Calculated properties

According to DFT-PBEsol, S substituting for Br (2-fold site) in InCdBr3 (Pnma) (1 in 24) has a substitution energy of 1.4 eV.
According to DFT (r2SCAN), the (1 0 0) surface of TiAgAl2 (I-4m2) (7.8 Å slab) has a density of states within about 0.2 eV of the Fermi level of 0.917 states/eV per atom.
According to PET-MAD-S 1.6 (machine-learned potential), VZn2CdGa3 (C2/m) has a formation energy of -0.1 eV per atom.
At the PBEsol+D3(BJ) level, the (1 0 0) surface of ordered Mg0.2Cd0.8S (I-4m2) (8.2 Å slab) shows an electron affinity of 4.2 eV.
At the PET-MAD-S 1.6 (machine-learned potential) level, W4AlSe8 (F-43m) shows a lowest optical phonon at the zone centre (negative if imaginary) of 80.28 cm⁻¹.
At the PET-OMAD-S (machine-learned potential) level, the (0 1 0) surface of Cu2CdSiSSe3 (Cm) (11.9 Å slab) shows a surface energy of 0.5 J/m².
According to DFT-PBEsol, Pb2HgSnSe4 (P2/m) has a volume of 26 Å³ per atom.
According to DFT (r2SCAN), MnB4 (Pnnm) has a formation energy of -0.2 eV per atom.
At the vdW-DF-C09 level, a neutral iridium monovacancy (next to 2 Ir and 10 Ni) in Ir3Ni5 (Cmmm) (32-atom host supercell) shows a density of states within about 0.4 eV of the Fermi level of 1.618 states/eV per atom.
At the DFT (LDA) level, the (11-20) surface of ordered Na0.5Li0.5BeAs (P-3m1) (3.8 Å slab) (remark: doubtful: it includes the strain energy of another functional's geometry) shows a surface energy of 0.6 J/m².
According to DFT (LDA), InSiTe3 (P-31m) has a calculated widest gap near the Fermi level of 0.285 eV and a calculated gap between filled and empty levels of 0.285 eV.
According to DFT (LDA), an arsenic-on-tin substitution in A15 Mo3Sn (Pm-3n) (As doping level: 25%) has a density of states within about 0.4 eV of the Fermi level of 0.537 states/eV per atom.
According to r2SCAN+D3(BJ), the (100) surface of Cs2MoOBr5 (I4mm) (11.2 Å film) has an ionization energy of 5.9 eV.
At the hybrid DFT (HSE06) level, a neutral arsenic monovacancy (next to 3 Mg and 6 Ru) in MgRuAs (P-62m) (54-atom host supercell) shows a density of states within about 0.4 eV of the Fermi level of 0.383 states/eV per atom.
According to vdW-DF3-opt1, CaZrIr2Al (I-4m2) has a calculated band gap of 0.0 eV.
At the hybrid DFT (HSE06) level, the (1 0 0) surface of V5Mo7 (C2/m) (12.9 Å slab) (remark: doubtful) shows a density of states within about 0.2 eV of the Fermi level of 0.605 states/eV per atom.
In experiments on undoped BaSnO3 (cubic perovskite, Pm-3m), the band gap is 2.99 eV (single crystal, 297 K, indirect, optical transmission). At the DD-r2SCANH level, a tungsten-on-barium substitution in cubic barium tin oxide (Pm-3m) (1 out of 7) (remark: doubtful: the moment doesn't fit the electron count, so bands are partly filled on this k-mesh) shows a calculated widest gap near the Fermi level of 1.830 eV, a calculated gap between filled and empty levels of 0.000 eV, a net spin moment of the cell of 3.25 μB and a largest spin moment on one atom of 1.613 μB.
At the HISS level, ZrAsS (C2/m) shows a density of states within about 0.4 eV of the Fermi level of 0.114 states/eV per atom.
At the hybrid DFT (HSE06) level, NbAuAl (P-6m2) (remark: doubtful: it includes the strain energy of another functional's geometry) shows a formation energy of -0.3 eV per atom.
At the DFT (LDA) level, the (0 1 0) surface of Zr2PtGe (P21/m) (5.9 Å slab) shows a work function of 3.6 eV.
According to DFT (r2SCAN), In2Al2BAs5 (R3m) has a lattice constant a of 4.024 Å and a lattice constant c of 49.87 Å.
At the r2SCAN+SOC level, the (1 0 0) surface of ordered InP0.4As0.6 (C2) (19.0 Å slab) (remark: doubtful: it includes the strain energy of another functional's geometry) shows a surface energy of 0.9 J/m².
According to hybrid DFT (HSE06), ordered Hg0.375Zn0.625S0.625Se0.375 (P3m1) has a calculated widest gap near the Fermi level of 0.682 eV and a calculated gap between filled and empty levels of 0.682 eV.
According to PET-OMat-S+D3(BJ) (machine-learned potential), BSi2P (I-42d) has a formation energy of -0.2 eV per atom.